First-principles data

With r²SCAN+rVV10, we obtain for a (001)-oriented surface of monoclinic Mn2Fe [C2/c] (3.9 Å film) (remark: doubtful: it includes the strain energy of another functional's geometry) a surface formation energy of 3.2 J m-2.
Calculations on RbNbI2Cl4 [P-1] with hybrid DFT (HSE06) (remark: doubtful) yield an orientationally averaged effective hole mass (harmonic average) of 1.479 m₀.
With r²SCAN+D3(BJ), we obtain for hexagonal SnZnSe2 [P63mc] a computed largest eigenvalue gap in the neighborhood of the Fermi level of 0.830 eV and a computed highest occupied to lowest unoccupied eigenvalue gap of 0.830 eV.
Calculations on Ni at the Cu position in monoclinic CoCu2Al4 [C2/m] (1 in 10) with DFT (r2SCAN) yield a substitutional energy of -0.7 eV.